Computed values

NbAs3O8 (Pc)
functional: the Bethe-Salpeter equation (on r2SCAN's bands)
binding energy of the lowest singlet exciton by the Bethe-Salpeter equation: 0.591 eV
height of the first bright exciton above the lowest singlet: 345 meV
separation of the lowest singlet from the first that isn't dark: 221 meV
total oscillator strength of the first bright exciton: 0.15 per nm³
best-polarised oscillator strength of the first bright exciton: 0.4 per nm³
height of the lowest singlet exciton above the lowest triplet: 97.6 meV

tetragonal Ga3CuAs2Te2 (#115)
functional: r2SCAN's bands fitted to HSE06's (with spin-orbit coupling)
band gap of the bands used, in HSE06 with spin-orbit coupling: 0.73 eV

monoclinic SrSnP2O8 (#15)
functional: r²SCAN
shear modulus: 46 GPa
Young's modulus: 115 GPa

monoclinic Ra2MnO6H6 (#14)
functional: r2SCAN+U
lowest optical vibration at Γ: 47 cm⁻¹

wurtzite MgS
functional: PBEsol
density: 2.08 g/cm³
energy above competing phases: 69 meV/atom
expt.: MgS (Fm-3m): density = 2.7 g/cm³

Nb5Si4 (P41212)
functional: r2SCAN, for the best-conducting or the mean polarisation
remark: above a zero of ε1 at 2.19 eV that is too damped to count
energy of the lowest plasmon for the best-conducting or the mean polarisation: 20.04 eV

orthorhombic Y4C5 (#55)
functional: r²SCAN
net magnetic moment: 0.00 μB per atom

monoclinic Mn2Gd2C3 (#12)
functional: r2SCAN+DMFT at 600 K with a fixed double counting
remark: with mostly assumed scattering
paramagnet's power factor at 600 K by DMFT: 0.1 μW/(cm K²)
paramagnet's electronic thermal conductivity at 600 K by DMFT: 14.2 W/(m K)

monoclinic MoCrLaCaO6 (#7)
functional: r²SCAN
volume: 11.9 Å³ per atom

monoclinic VNiO4 (#15)
functional: r2SCAN+U
density: 4.30 g/cm³
energy above competing phases: 122 meV/atom

monoclinic ZrY2O5 (#15)
functional: r²SCAN
electronic permittivity: 4.17
lowest optical vibration at Γ: 54 cm⁻¹
highest vibration at Γ, with the longitudinal shift: 736 cm⁻¹

tetragonal MgAg2SiS4 (#121)
functional: DD-RSH-CAM with spin-orbit coupling
calculated band gap: 3.28 eV

tetragonal Fe2LaP2 (#139)
functional: r2SCAN, Reuss's bound at 300 K
Reuss bulk modulus at 300 K by r2SCAN: 89.7 GPa

CdGa4Bi4S (R3m)
functional: r2SCAN+rVV10
remark: with spin-orbit coupling
energy above competing phases: 44 meV/atom

Sc2Ni2Zn (Immm), (011) surface, no spin
functional: r²SCAN
work function: 3.38 eV

CsErSe2 (R-3m)
functional: PBEsol, with HSE06's band energies
remark: not converged
hole mobility along c, where the crystal is tetragonal, trigonal or hexagonal: 6 cm²/(V s)